Simulation summary

Rb$_4$OBr$_2$ (I4/mmm) / r2SCAN+rVV10 / electrons per atom (filled shells, Rb 4p) 6.0 / band centre from the valence band top (filled shells, Rb 4p) -11.93 eV / electrons per atom (filled shells, O 2p) 5.4 / band centre from the valence band top (filled shells, O 2p) -0.64 eV / electrons per atom (filled shells, Br 4p) 5.7 / band centre from the valence band top (filled shells, Br 4p) -4.16 eV
Eu$_2$Cu(SO$_4$)$_2$(TeO$_3$)$_2$ (P$\bar{1}$) / r2SCAN+U / electrons per atom (filled shells, O 2p) 4.9 / band centre from the valence band top (filled shells, O 2p) -2.95 eV
BaSrRhAs (Amm2) / r2SCAN+rVV10 / electrons per atom (filled shells, Ba 5p) 5.9 / band centre from the Fermi level (filled shells, Ba 5p) -13.94 eV / electrons per atom (filled shells, Rh 4d) 8.9 / band centre from the Fermi level (filled shells, Rh 4d) -1.95 eV / electrons per atom (filled shells, As 4s) 1.7 / band centre from the Fermi level (filled shells, As 4s) -10.82 eV
CaHf$_4$N$_5$ (R$\bar{3}$m) / r2SCAN / electrons per atom (filled shells, Hf 5d) 2.3 / band centre from the Fermi level (filled shells, Hf 5d) -4.76 eV / electrons per atom (filled shells, N 2p) 4.2 / band centre from the Fermi level (filled shells, N 2p) -5.15 eV
Mg3Ir4Ge4 (Immm) / r2SCAN / electrons per atom (filled shells, Ir 5d) 8.3 / band centre from the Fermi level (filled shells, Ir 5d) -2.99 eV / electrons per atom (filled shells, Ge 4s) 1.5 / band centre from the Fermi level (filled shells, Ge 4s) -9.13 eV / electrons per atom (filled shells, Ge 4p) 2.8 / band centre from the Fermi level (filled shells, Ge 4p) -4.26 eV
Sc3RuCu2 (Cmmm) / r2SCAN / electrons per atom (filled shells, Sc 3d) 1.9 / band centre from the Fermi level (filled shells, Sc 3d) -2.02 eV / electrons per atom (filled shells, Ru 4d) 7.6 / band centre from the Fermi level (filled shells, Ru 4d) -2.16 eV / electrons per atom (filled shells, Cu 3d) 9.7 / band centre from the Fermi level (filled shells, Cu 3d) -3.34 eV
PdSn$_4$As$_2$ (C2/m) / r2SCAN+rVV10 / electrons per atom (filled shells, As 4s) 1.6 / band centre from the Fermi level (filled shells, As 4s) -11.17 eV / electrons per atom (filled shells, As 4p) 3.6 / band centre from the Fermi level (filled shells, As 4p) -3.37 eV
CsPbMn$_2$Cl$_8$ (P$\bar{3}$) / r2SCAN+U+rVV10 / electrons per atom (filled shells, Cs 5p) 6.0 / band centre from the valence band top (filled shells, Cs 5p) -6.36 eV / electrons per atom (filled shells, Pb 6s) 1.8 / band centre from the valence band top (filled shells, Pb 6s) -6.50 eV / electrons per atom (filled shells, Pb 6p) 1.4 / electrons per atom (filled shells, Mn 3d) 5.2
Rb$_2$BaMgBr$_6$ (P2$_1$/c) / r2SCAN+rVV10 / electrons per atom (filled shells, Rb 4p) 6.0 / band centre from the valence band top (filled shells, Rb 4p) -8.87 eV / electrons per atom (filled shells, Ba 5p) 6.0 / band centre from the valence band top (filled shells, Ba 5p) -10.94 eV / electrons per atom (filled shells, Br 4p) 5.8 / band centre from the valence band top (filled shells, Br 4p) -0.84 eV
Pd$_8$CuP$_2$ (C2/m) / r2SCAN / electrons per atom (filled shells, Pd 4d) 9.2 / band centre from the Fermi level (filled shells, Pd 4d) -3.02 eV / electrons per atom (filled shells, Cu 3d) 9.8 / band centre from the Fermi level (filled shells, Cu 3d) -1.87 eV / electrons per atom (filled shells, P 3p) 3.4 / band centre from the Fermi level (filled shells, P 3p) -5.65 eV
ZrCuZn (P$\bar{6}$2m) / r2SCAN / electrons per atom (filled shells, Zr 4d) 3.4 / band centre from the Fermi level (filled shells, Zr 4d) -1.94 eV / electrons per atom (filled shells, Cu 3d) 9.6 / band centre from the Fermi level (filled shells, Cu 3d) -3.57 eV / electrons per atom (filled shells, Zn 3d) 9.9 / band centre from the Fermi level (filled shells, Zn 3d) -7.19 eV
MnNiRhGa (F$\bar{4}$3m) / r2SCAN / electrons per atom (filled shells, Mn 3d) 5.6 / band centre from the Fermi level (filled shells, Mn 3d) -2.96 eV / electrons per atom (filled shells, Ni 3d) 8.8 / band centre from the Fermi level (filled shells, Ni 3d) -2.53 eV / electrons per atom (filled shells, Rh 4d) 8.5 / band centre from the Fermi level (filled shells, Rh 4d) -3.13 eV